First-principles data

- SnSi2Ge3 [I-4m2]: PET-OMAD-S (machine-learned potential) G_Hill 31.58 GPa, modulus of elasticity (Hill average) 81.35 GPa, elastic stiffness coefficient c11 114.9 GPa, elastic stiffness coefficient c12 29.52 GPa, elastic stiffness coefficient c13 47.73 GPa, elastic stiffness coefficient c33 95.53 GPa
- tungsten dinitride [P-6m2]: RPBE G_Hill 224.1 GPa, modulus of elasticity (Hill average) 553.4 GPa, elastic stiffness coefficient c11 566.8 GPa, elastic stiffness coefficient c12 181.3 GPa, elastic stiffness coefficient c13 192.5 GPa, elastic stiffness coefficient c33 945.9 GPa